Computed values

When Ru2PtNiSi4 (space group Pm) is calculated with DFT-PBE, the first-shell ⟨d⟩ at the Si site is 2.495 Å.
We ran rev-vdW-DF2 on Si5O6 (space group P21/c) and found that its first-shell ⟨d⟩ at the Si site is 1.804 Å.